A substitutional technetium impurity at the gallium site in β-Ga2O3 in C2/m (charge +1, spin 3/2, on the Ga site with 6 O at a mean 2.00 Å, about Cs symmetry, nucleus: Tc with 6 O at 1.97 to 2.05 Å, part of the defect and with the most spin) was studied in r²SCAN on HSE06 geometries (remark: transition-metal guests' couplings missed their lab check; the orbital term is left out, and may be large), where its isotropic ⁹⁹Tc hyperfine coupling a equals -334 MHz and its ⁹⁹Tc dipolar hyperfine constant b (A∥ = a + 2b) equals 3.63 MHz.
A substitutional technetium impurity at the indium site in bixbyite In2O3 (charge +2, spin 1, on the In site with 6 O at a mean 2.19 Å, about C2 symmetry, nucleus: Tc with 6 O at 1.90 to 2.13 Å, part of the defect and with the most spin) was studied in DD-PBE0 on HSE06 geometries (remark: transition-metal guests' couplings missed their lab check; the orbital term is left out, and may be large), where its isotropic ⁹⁹Tc hyperfine coupling a equals -327 MHz and its ⁹⁹Tc dipolar hyperfine constant b (A∥ = a + 2b) equals 44.2 MHz.